Simulation summary

| crystal | symmetry | functional | remark | result |
|---|---|---|---|---|
| AgNbO3 | Pm-3m | DFT (r2SCAN) | - | net moment 0.0 μB/atom |
| ScAlNb2Te6 | P1 | r2SCAN+rVV10 | the magnetic order is undecided | largest atomic moment 0.07 μB; magnetisation 0.00 T; size of the spin polarisation at Fermi level 6 %; lead of parallel spins over the best other order 0.0 meV per magnetic atom |
| trigonal Ti4Mn6GeSi | No. 164 | DFT (PBEsol) | - | energy of formation -0.5 eV/atom |
| tetragonal GdTi4Fe5 | No. 123 | DFT (r2SCAN) | - | shear modulus 32 GPa; Young's modulus 87 GPa |